Simulation summary

Crystal & System & Theory & Remark & Strain energy of the amorphous host at the initial state of the hop [eV] \\
\hline
interstitially incorporated K in amorphous Al$_{3}$O$_{3}$N & q = +1, mean over supercells & r²SCAN & a learned potential made the glass & 0.59 \\